## NiAs-type IrSn in P63/mmc, (10-10) surface, 6.9 Å film
DFT (PBE) results
remark: doubtful: it includes the strain energy of another functional's geometry
surface energy σ: 1.12 J m⁻²